When the gas-phase dissociative ionization e⁻ + Ta(NMe2) → Ta + NMe2⁺ + 2 e⁻ is calculated with ωB97M-V//ωB97X-D3(BJ) (remark: not checked against measurements; an atom's spin-orbit lowering may be too small; a ground state's spin is unsure; the ion is taken intact, though it has a lower isomer), the thermochemical threshold energy at 0 K is 12.23 eV. When the gas-phase ion-pair formation e⁻ + Ag(MeCp) → Ag⁺ + MeCp⁻ + e⁻ is calculated with B2GP-PLYP-D3(BJ)//ωB97X-D3(BJ) (remark: not checked against measurements), the thermochemical threshold energy at 0 K is 7.43 eV. When the gas-phase dissociative ionization e⁻ + Zr(NH2)2(NMe2)2 → Zr(NH2)(NMe2)2 + NH2⁺ + 2 e⁻ is calculated with r2SCAN-D4//ωB97X-D3(BJ) (remark: not checked against measurements), the thermochemical threshold energy at 0 K is 15.09 eV. We ran ωB97M-V//ωB97X-D3(BJ) on the gas-phase ion-pair dissociation e⁻ + MnOF → MnF⁺ + O⁻ + e⁻ (remark: not checked against measurements; spin-contaminated) and found that its thermochemical threshold energy at 0 K is 10.49 eV. We ran B2GP-PLYP-D3(BJ)//ωB97X-D3(BJ) on the gas-phase DEA reaction GeHBr2 + e⁻ → GeHBr + Br⁻ (remark: not checked against measurements) and found that its thermochemical threshold energy at 0 K is -1.19 eV. When the gas-phase dissociative electron attachment e⁻ + IrCl(NH2) → Ir(NH2)⁻ + Cl is calculated with CCSD(T)//ωB97X-D3(BJ) (remark: not checked against measurements; a ground state's spin is unsure; spin-contaminated), the thermochemical threshold energy at 0 K is 2.80 eV. We ran PBE0-D3(BJ)//ωB97X-D3(BJ) on the gas-phase dissociative electron attachment e⁻ + AlMe(OMe)2 → Al(OMe)2⁻ + CH3 (remark: not checked against measurements) and found that its thermochemical threshold energy at 0 K is 2.05 eV. When dissociative ionization of gas-phase TeHI by electron impact to give TeH⁺ + I + 2e⁻ is calculated with r2SCAN-D4//ωB97X-D3(BJ) (remark: not checked against measurements), the thermochemical threshold energy at 0 K is 10.64 eV. When the gas-phase dissociative ionization e⁻ + TiCl3(NHtBu) → TiCl2(NHtBu)⁺ (rearranged) + Cl + 2 e⁻ is calculated with B2GP-PLYP-D3(BJ)//ωB97X-D3(BJ) (remark: not checked against measurements), the thermochemical threshold energy at 0 K is 11.47 eV. When the As(O)H⁻ + O dissociation channel of electron attachment to an isolated AsO2H molecule is calculated with CCSD(T)//ωB97X-D3(BJ) (remark: not checked against measurements), the thermochemical threshold energy at 0 K is 2.42 eV. We ran CCSD(T)//ωB97X-D3(BJ) on the gas-phase dissociative electron attachment e⁻ + SiCpH → SiCp⁻ (rearranged) + H (remark: not checked against measurements; a ground state's spin is unsure) and found that its thermochemical threshold energy at 0 K is 2.36 eV. When the gas-phase dissociative electron attachment e⁻ + Nb(O)Me2 → Nb(O)Me⁻ + CH3 is calculated with PBE0-D3(BJ)//ωB97X-D3(BJ) (remark: not checked against measurements; a ground state's spin is unsure), the thermochemical threshold energy at 0 K is 1.92 eV. We ran ωB97M-V//ωB97X-D3(BJ) on the gas-phase dissociative electron attachment e⁻ + HfCl(NMe2)2 → HfCl(NMe2) + NMe2⁻ (remark: not checked against measurements; the spin-orbit correction may lower a closed shell slightly too much) and found that its thermochemical threshold energy at 0 K is 3.32 eV. When the gas-phase DEA reaction AlCl2(OH) + e⁻ → AlCl(OH) + Cl⁻ is calculated with ωB97M-V//ωB97X-D3(BJ) (remark: not checked against measurements), the thermochemical threshold energy at 0 K is 1.50 eV. When the formation of the NH3⁺/InH3⁻ ion pair in electron collisions with free InH3(NH3) molecules is calculated with PBE0-D3(BJ)//ωB97X-D3(BJ) (remark: not checked against measurements), the thermochemical threshold energy at 0 K is 10.15 eV. We ran r2SCAN-D4//ωB97X-D3(BJ) on the fragmentation of an isolated Sn(OH)4 molecule into Sn(OH)3⁻ and OH upon electron attachment (remark: not checked against measurements) and found that its thermochemical threshold energy at 0 K is 0.72 eV. We ran ωB97M-V//ωB97X-D3(BJ) on the gas-phase dissociative ionization e⁻ + InMeCl → InCl + CH3⁺ + 2 e⁻ (remark: not checked against measurements) and found that its thermochemical threshold energy at 0 K is 10.34 eV. We ran B2GP-PLYP-D3(BJ)//ωB97X-D3(BJ) on the gas-phase ion-pair formation e⁻ + NbOCl2 → NbCl2⁺ + O⁻ + e⁻ (remark: not checked against measurements) and found that its thermochemical threshold energy at 0 K is 14.17 eV. When dissociative ionization of gas-phase SiFBr2I by electron impact to give SiFBr2⁺ + I + 2e⁻ is calculated with r2SCAN-D4//ωB97X-D3(BJ) (remark: not checked against measurements), the thermochemical threshold energy at 0 K is 11.02 eV. We ran PBE0-D3(BJ)//ωB97X-D3(BJ) on the gas-phase dissociative electron attachment e⁻ + iBu → iPr⁻ + CH2 (parent molecule: isobutyl radical) (remark: not checked against measurements) and found that its thermochemical threshold energy at 0 K is 4.42 eV. When the gas-phase dissociative electron attachment e⁻ + CH2=CF → CF⁻ + CH2 (parent molecule: 1-fluorovinyl radical) is calculated with ωB97M-V//ωB97X-D3(BJ) (remark: not checked against measurements), the thermochemical threshold energy at 0 K is 4.87 eV. When the gas-phase dissociative ionization e⁻ + FeCp(CO)2 → FeCp(CO)⁺ + CO + 2 e⁻ is calculated with ωB97M-V//ωB97X-D3(BJ) (remark: not checked against measurements; a ground state's spin is unsure), the thermochemical threshold energy at 0 K is 8.11 eV. When the gas-phase dissociative electron attachment e⁻ + Si(O)HMe → Si(O)H + CH3⁻ is calculated with ωB97M-V//ωB97X-D3(BJ) (remark: not checked against measurements), the thermochemical threshold energy at 0 K is 3.57 eV. We ran PBE0-D3(BJ)//ωB97X-D3(BJ) on the gas-phase dissociative electron attachment e⁻ + RhBr(CO)2 → RhBr(CO)⁻ + CO (remark: not checked against measurements) and found that its thermochemical threshold energy at 0 K is -0.80 eV. When dissociative ionization of gas-phase ZnCl2(CO) by electron impact to give ZnCl(CO)⁺ + Cl + 2e⁻ is calculated with r2SCAN-D4//ωB97X-D3(BJ) (remark: not checked against measurements), the thermochemical threshold energy at 0 K is 11.62 eV. We ran r2SCAN-D4//ωB97X-D3(BJ) on the gas-phase dissociative electron attachment e⁻ + AlMe2(OiPr) → AlMe2 + OiPr⁻ (remark: not checked against measurements) and found that its thermochemical threshold energy at 0 K is 3.13 eV. We ran ωB97M-V//ωB97X-D3(BJ) on the gas-phase dissociative electron attachment e⁻ + Mg(NH2)(OtBu) → Mg(NH2) + OtBu⁻ (remark: not checked against measurements) and found that its thermochemical threshold energy at 0 K is 2.46 eV. We ran CCSD(T)//ωB97X-D3(BJ) on the gas-phase dissociative electron attachment e⁻ + chd → C6H7 (SMILES [CH]1C=CC=CC1) + H⁻ (parent molecule: 1,3-cyclohexadiene) (remark: not checked against measurements) and found that its thermochemical threshold energy at 0 K is 2.51 eV. When dissociative ionization of gas-phase Nb(SiH3)Cl4 by electron impact to give Nb(SiH3)Cl3⁺ + Cl + 2e⁻ is calculated with B2GP-PLYP-D3(BJ)//ωB97X-D3(BJ) (remark: not checked against measurements), the thermochemical threshold energy at 0 K is 10.96 eV. We ran CCSD(T)//ωB97X-D3(BJ) on the gas-phase dissociative electron attachment e⁻ + EtC≡CEt → CH3CH2CCCH2CH2 + H⁻ (parent molecule: 3-hexyne) (remark: not checked against measurements) and found that its thermochemical threshold energy at 0 K is 3.60 eV. We ran CCSD(T)//ωB97X-D3(BJ) on the gas-phase dissociative ionization e⁻ + InF(NH2)2 → InF(NH2)⁺ + NH2 + 2 e⁻ (remark: not checked against measurements) and found that its thermochemical threshold energy at 0 K is 10.79 eV. We ran r2SCAN-D4//ωB97X-D3(BJ) on Cl⁺ fragment ion production via e⁻ + RhCl2 → RhCl + Cl⁺ + 2e⁻ in the gas phase (remark: not checked against measurements) and found that its thermochemical threshold energy at 0 K is 16.50 eV.